DFT results

With r²SCAN+U, we obtain for inverse spinel NiAl2O4 in No. 74 a shear modulus G of 119 GPa and an E-modulus of 304 GPa.
With DFT (r2SCAN), we obtain for Ba8Ta16O24(PTeO3)(PO4)15 in No. 146 a net spin moment of 0.00 μB/atom.
Calculations on Ni9AlSi2 in No. 164 with DFT (r2SCAN) yield a net spin moment of 0.12 μB/atom.
With the study of a defect (r²SCAN+rVV10, against HSE06's band edges), we obtain for P on S's site in Ag2S3 in Fdd2 a ΔE_f of the defect at midgap under optimal growth conditions for its formation of 1.00 eV.
With DFT (r2SCAN), we obtain for Zr2O3Se in No. 4 a V/N of 15.0 Å3/atom.
Calculations on Sr2Pa2O7 in No. 4 with DFT (r2SCAN) yield an E_f of -3.65 eV atom⁻¹.
Calculations on SrSmCdPSe2 in Pnma (no spin) with r²SCAN+rVV10 (remark: 4f levels left out) yield a calculated smallest direct gap of 1.10 eV.
With HSE06 with spin-orbit coupling, we obtain for CaMgZnP2 in No. 10 a calculated bandgap energy of 1.62 eV.